Simulation summary

Mn4VPtC2 in Immm, No. 71 by HSE06 (remark: doubtful: the cell and its end members may not have kept one structure) → mixing energy relative to V5PtC2 and Mn5PtC2 in the Immm structure 811.4 meV atom⁻¹